Computed values

Within PBE+U, GdPtAu3B in P6/mmm is found to have an E_form of -0.21 eV atom⁻¹.
GaInTe2 in P-6m2, no. 187 was studied in PBE+D4, where its E_form equals -0.28 eV atom⁻¹.
Ti3ZrSi4 in Pm, no. 6 was studied in DFT (PBEsol), where its E_form equals -0.87 eV atom⁻¹.
Within PET-MAD-S 1.6 (machine-learned potential), MgBa2Cl6 in P-3m1, no. 164 is found to have an E_form of -2.57 eV atom⁻¹.
PtTe in R-3m, no. 166 was studied in MACE-MPA-0 (machine-learned potential) (remark: doubtful: it includes the strain energy of another functional's geometry), where its E_form equals -0.37 eV atom⁻¹.
Within rVV10, rock-salt PbSe in Fm-3m, no. 225 (initial structure: rock salt) is found to have an E_form of -0.58 eV atom⁻¹. Experimentally, PbSe (Fm-3m) has a formation enthalpy of -0.5338 eV/atom (cubic).
InScO3 in Cm, no. 8 was studied in PW91 (remark: doubtful: it includes the strain energy of another functional's geometry), where its E_form equals -2.51 eV atom⁻¹.
Al3B3N5P in Amm2, no. 38 was studied in PET-MAD-S 1.6 (machine-learned potential) (remark: doubtful: it includes the strain energy of another functional's geometry), where its E_form equals -0.67 eV atom⁻¹.
AlInCdO4 in R3m, no. 160 was studied in DFT (PBEsol), where its E_form equals -1.96 eV atom⁻¹.
Ru2SnSeS2 in Pc was studied in revPBE (remark: doubtful: it includes the strain energy of another functional's geometry), where its E_form equals -0.27 eV atom⁻¹.
Al8P3NAs4 in R3m, no. 160 was studied in revPBE, where its E_form equals -0.53 eV atom⁻¹.
Within DFT (PBEsol), Ni3PdCo2Mn2 in Pmm2, no. 25 is found to have an E_form of -0.01 eV atom⁻¹.
Within PBE+U, Cr2RbCsF8 in Pmmn, no. 59 is found to have an E_form of -3.10 eV atom⁻¹.
Within PBEsol+D3(BJ), Na3SbAs2Cl2 in Fmm2, no. 42 (remark: doubtful: it includes the strain energy of another functional's geometry) is found to have an E_form of -0.72 eV atom⁻¹.
Ni20Mn3As6 in Fm-3m, no. 225 was studied in DFT (PBE), where its E_form equals -0.09 eV atom⁻¹.
Mn4MoTa in P6_3/mmc, no. 194 was studied in DFT (PBE), where its E_form equals -0.11 eV atom⁻¹.
Within DFT (PBEsol), HfFe2PbO6 in R3, no. 146 is found to have an E_form of -1.89 eV atom⁻¹.
VLaSe4 in P2/m, no. 10 was studied in r2SCAN+D3(BJ)-ATM (remark: doubtful: it includes the strain energy of another functional's geometry), where its E_form equals -1.17 eV atom⁻¹.
Within PBE+U, W2GdKO8 in C2/c, no. 15 is found to have an E_form of -2.68 eV atom⁻¹.
WMoS2Te2 in P-6m2 was studied in DFT-LDA, where its E_form equals -0.58 eV atom⁻¹.
W2S3Se in P-3m1 was studied in optB88-vdW (remark: doubtful: it includes the strain energy of another functional's geometry), where its E_form equals -0.92 eV atom⁻¹.
Within DFT (PBEsol), Ge7C in P-43m, no. 215 is found to have an E_form of 0.30 eV atom⁻¹.
Within LAK, MoW2TaS8 in Pmm2, no. 25 (remark: doubtful: it includes the strain energy of another functional's geometry) is found to have an E_form of -0.94 eV atom⁻¹.
NbHfO4 in R-3m, no. 166 was studied in r2SCAN meta-GGA (remark: doubtful: it includes the strain energy of another functional's geometry), where its E_form equals -3.10 eV atom⁻¹.
In6PAs3Sb2 in P3m1, no. 156 was studied in MACE-MPA-0 (machine-learned potential), where its E_form equals -0.02 eV atom⁻¹.
In3AuNi2 in Cccm, no. 66 was studied in r2SCAN meta-GGA (remark: doubtful: it includes the strain energy of another functional's geometry), where its E_form equals -0.19 eV atom⁻¹.
Within PET-OMAD-S (machine-learned potential), a sheet of Bi3SbS6 is found to have an E_form of -0.35 eV atom⁻¹.
AlY3N4 in R-3m, no. 166 was studied in DFT (PBE), where its E_form equals -1.41 eV atom⁻¹.
Within PET-OMat-S (machine-learned potential), Ge2As2Te5 in P3m1, no. 156 (remark: doubtful: it includes the strain energy of another functional's geometry) is found to have an E_form of -0.03 eV atom⁻¹.
V2MnAuO7 in C2, no. 5 was studied in DFT (PBE), where its E_form equals -1.80 eV atom⁻¹.
Within MACE-MPA-0 (machine-learned potential), Zr2TiPb3O9 in Cmmm, no. 65 is found to have an E_form of -2.52 eV atom⁻¹.
InGe in I-4m2 was studied in r2SCAN meta-GGA, where its E_form equals 0.23 eV atom⁻¹.